Calculated properties

r2SCAN meta-GGA gives Sc2Mg3Ga2B8 (P-6m2) a theoretical VBM–CBM gap of 0.00 eV.

HSE06 hybrid DFT gives LaBi3Te6 (C2/m) a theoretical VBM–CBM gap of 1.55 eV.